DFT results

Q: What does HSE06-D3(BJ)//r2SCAN+rVV10 give for the reaction OH* → O* + H* (decomposition of an adsorbed fragment; the group's H moves to a surface N atom that is three or more bonds from its site, and its O atom bonds to a surface Ga atom that is two bonds from its site) at two bonded surface atoms (Ga-OH and N-H) on otherwise uncovered (10-10) surface of GaN (1.32 nm² surface cell) (remark: r2SCAN+rVV10 missed its lab check on barriers)?
A: The forward activation energy is 1.57 eV and the ΔE‡_rev is 0.66 eV.

Task: estimate the rev-vdW-DF2 result for Si2 adsorbed on Ni-terminated δ-Ni2Si(100) (axes b < a < c).
Answer: q_Bader(ads) 0.43 e, ΔΦ upon adsorption (1 adsorbate per 1.05 nm²) 0.07 eV and highest adsorbate normal-mode frequency (harmonic approximation) 316 cm-1

Task: estimate the ωB97M-V/C-PCM//B3LYP-D4 result for the SiF3-OAs(OH)2 + HF2⁻ reaction in water (Si–O cleavage, cluster model of arsenic-doped oxide) (extra explicit waters: 3, etchant: 1 M, mechanism: associative) (remark: this method missed its lab check).
Answer: complexation free energy at 25 °C (reactant complex minus separated reactants) 16.0 kJ/mol, first transition-state free energy with respect to infinitely separated reactants (silicon–oxygen bond formation and hydrogen transfer, 25 °C) 16.0 kJ/mol, relative Gibbs energy of intermediate 1 (adduct, 25 °C, separated reactants = 0) -1.3 kJ/mol, ΔG_TS2 (Si-F bond forming + H transfer, T = 25 °C, relative to the free reactants) 25.1 kJ/mol, ΔG of the second intermediate vs. separated reactants (adduct, 25 °C) -24.9 kJ/mol and relative Gibbs energy of TS3 (Si-O scission, 25 °C, separated reactants = 0) -4.8 kJ/mol

Task: estimate the transition-state theory on ωB97M-V//PBE0-D3(BJ) with Lindemann falloff result for the gas-phase reaction Al(C2H5)2(EtCp) → Al(C2H5)2(CH3) + cyclo[C(CH2)CHCHCHCH] (remark: this method missed its lab check on main-group rates; a bond opens before this saddle, over an unknown barrier).
Answer: upper bound on the rate constant as log10(k/s⁻¹), 300 °C, 100 Pa N2 -5.6

Q: What does r2SCAN ΔSCF on r2SCAN+rVV10 geometries give for a surface Hf atom (bonded to 6 O, and to F of the adsorbate; 1.7 Å below the adsorbate-free surface's top heavy atom; Hf-O 1.96 to 2.56 Å, Hf-adsorbate F 2.33 Å) beside reacted NF3 (split into FN (on O) and 2 × F (on Hf)) on hydroxylated monoclinic HfO2(-111), with 2.3 terminal OH and 2.3 bridging OH per nm² (coverage 0.76 per nm²) (remark: its lab check passed, but had no case like this; its calibration, in a metal, may not carry over; other products may be lower; less sure for a transition metal in a compound)?
A: The Hf 4f7/2 binding energy (referenced to the vacuum level of the adsorbate-free surface, calibrated to one measured line) is 21.85 eV.

Q: What does transition-state theory on HSE06-D3(BJ)//r2SCAN+rVV10 with a CCSD(T) cluster correction give for the reaction N-H* + SiH3(NiPr2) → N-SiH2(NiPr2)* + H2 (first ligand exchange) on β-Si3N4(0001) with 6.0 NH2 and 6.0 NH per nm² (1.50 nm² cell) (remark: r2SCAN+rVV10 missed its lab check on barriers; a higher saddle may lie on the way)?
A: The log10 surface reaction rate constant (s⁻¹, from the adsorbed state, 100 °C) is -7.9, the log10 surface reaction rate constant (s⁻¹, from the adsorbed state, 200 °C) is -3.7, the log10 surface reaction rate constant (s⁻¹, from the adsorbed state, 300 °C) is -1.0 and the log10 surface reaction rate constant (s⁻¹, from the adsorbed state, 400 °C) is 0.9.

Q: What does PBE0-D3(BJ)//ωB97X-D3(BJ) give for the entrance-channel complex of the gas-phase MoCl5 + c-(OSiH2OSiH2OSiH2OSiH2) → Mo(OSiH2OSiH2OSiH2OSiH2Cl)Cl4 reaction (doublet; second reactant: a molecular model of a siloxane ring of four Si; surface modeled: silica) (remark: not checked against measurements)?
A: The 298 K enthalpy referenced to the isolated reactants is -35.2 kJ/mol.

Task: estimate the harmonic transition-state theory on rev-vdW-DF2 result for the reaction TaBr* + H* → Ta* + HBr* on N-terminated ε-TaN(10-11) (remark: this method missed its lab check on barriers; a much lower path may exist; no saddle, and the path may rise further).
Answer: log10 of the forward rate constant in s⁻¹ at 200 °C, per site at unit coverages -29.1, log10 of the forward rate constant in s⁻¹ at 300 °C, per site at unit coverages -21.5, log10 of the forward rate constant in s⁻¹ at 400 °C, per site at unit coverages -16.1 and 300 °C reverse rate constant per site at unit coverages, log10(k/s⁻¹) 5.1

Task: estimate the HSE06 on r2SCAN geometries result for a Ga atom (with a share of the trapped electrons; neighbours O at 1.91, 1.92 and 1.92 Å; nearest metal Zn at 2.51 Å; 1.6 Å from the defect) at an O vacancy (charge 0; the missing O was bonded to 1 Ga and 3 Zn; nearest metals Ga at 1.6 Å, Zn at 1.7 Å, Zn at 2.5 Å, Zn at 2.6 Å and Zn at 3.7 Å) in low-density a-InGaZnO4 model with ρ = 5.24 g·cm⁻³ (remark: such values missed their lab check; a learned potential made the glass).
Answer: ⁷¹Ga C_Q -26.2 MHz and electric-field-gradient (EFG) asymmetry η 0.56

Q: What does LAK with a full core hole on r2SCAN geometries give for an O atom (neighbours Ga at 1.83 Å (which has 4 O), In at 2.10 Å (6 O), In at 2.14 Å (5 O)) in amorphous indium gallium zinc oxide with an atomic ratio of In:Ga:Zn = 1:2:1 (defect-free quenched configuration #4, spectral broadening 1 eV, measured ZnO peak used as the energy calibration standard) (remark: not checked against measurements; a learned potential made the glass)?
A: The σ_peak (O K-edge absorption, 1st of 4 peaks) is 1.00 Mb, the oxygen K-edge photoabsorption cross section at peak 2 of 4 is 0.66 Mb, the σ_peak (O K-edge XAS, peak 3 of 4) is 0.42 Mb and the σ_abs at the 4th of 4 O K-edge maxima is 0.40 Mb.

Q: What does r2SCAN + T-matrix and Boltzmann transport give for a substitutional S impurity at the P site (S_P) in cubic aluminum phosphide (charge state +1, free-carrier scattering neglected, defect concentration 1 × 10²⁰ cm⁻³) (remark: this method missed its lab check on dopants that give free carriers)?
A: The average phonon-defect scattering rate at 1 THz due to the mass difference only is 5.4e-05 ns⁻¹, the average phonon-defect scattering rate at 1.5 THz due to the mass difference only is 0.00030 ns⁻¹, the average phonon-defect scattering rate at 2 THz due to the mass difference only is 0.0011 ns⁻¹, the average phonon-defect scattering rate at 3 THz due to the mass difference only is 0.0088 ns⁻¹, the average phonon-defect scattering rate at 4 THz due to the mass difference only is 0.045 ns⁻¹ and the average phonon-defect scattering rate at 6 THz due to the mass difference only is 0.057 ns⁻¹.

Task: estimate the HISS result for a substitutional Ni atom (Ni_Si) in silicon (total magnetic moment 0 μB for q = 0 and 1 μB for q = -1) (remark: the spin is unsure; such values missed their lab check).
Answer: Franck–Condon energy EFC in final charge state 0, from the ground-state geometry of initial charge state -1 0.21 eV, Huang–Rhys S of the final charge state 0 after a vertical transition at the geometry of charge state -1 11, accepting-mode phonon energy ħΩ for charge state 0, along the 0/-1 configuration coordinate 18 meV, Franck–Condon energy EFC in final charge state -1, from the ground-state geometry of initial charge state 0 0.24 eV, Huang–Rhys S of the final charge state -1 after a vertical transition at the geometry of charge state 0 14 and accepting-mode phonon energy ħΩ for charge state -1, along the 0/-1 configuration coordinate 17 meV

Q: What does rev-vdW-DF2 give for the reaction MoCl4(g) + 4 SiH3Cl(g) → MoSi2(s) + 2 SiCl4(g) + 6 H2(g) (remark: this method missed its lab check, putting depositions too far uphill)?
A: The ΔE_rxn (electronic) is -4.63 eV, the Gibbs reaction energy at 200 °C, all gases at 1 bar each is -5.69 eV, the Gibbs reaction energy at 300 °C, all gases at 1 bar each is -5.88 eV and the Gibbs reaction energy at 400 °C, all gases at 1 bar each is -6.07 eV.

Task: estimate the r2SCAN result for the Hf-As pair (Hf_Si–As_Si) in alpha-quartz silica (in the q = +1 charge state) (remark: such values missed their lab check).
Answer: O 1s binding energy shift relative to defect-free bulk in the initial-state approximation (single atom 4.2 Å from the defect centre) 1.02 eV and Si 2p binding energy shift relative to defect-free bulk in the initial-state approximation (single atom 4.7 Å from the defect centre) 0.42 eV

Task: estimate the rev-vdW-DF2 result for an ordered monolayer of the amine C6H7N (R-NH2 → RNH2*, R = phenyl) on bare (111) surface of Cu2O (remark: this kind of calculation missed its lab check; a non-stoichiometric surface may be more stable; at one density or more, not every molecule is bonded to the surface; at one density or more, includes a rearrangement of the surface).
Answer: surface density that minimises the energy per molecule, of the two values 3.23 and 4.84 3.23 molecules/nm²

Q: What does r2SCAN on r2SCAN+rVV10 geometries give for a Cl atom (bonded to Al and 2 Ni of the surface) of reacted SiHCl3 (split into Cl2HSi (on Ni) and Cl (on Al and Ni)) on clean (110) surface of NiAl (coverage 1.08 × 10¹⁴ cm⁻²) (remark: other products may be lower)?
A: The Bader atomic charge q(Cl) in the electronic ground state is -0.71 e, the final-state partial charge on Cl from Bader analysis, including the charge of the core hole is -0.13 e and the ΔN_Bader of the adsorbate (core-hole state minus ground state, overestimates charge transfer) is 0.49.